{"compound": "saddle point for breaking the Ta-O bond of the TaO(OH)₂-OTaO(OH)₂ cluster (Ta₂O₅ model) by the OH⁻ anion in water", "system": "2 further explicit waters, etchant at 1 mol/L, hydrolysis; at this point: Ta-O breaks and H transfer", "method": "B3LYP-D4/C-PCM", "distance between the central Ta and the leaving O [Å]": 3.044, "magnitude of the imaginary frequency ν‡ [cm⁻¹]": 84}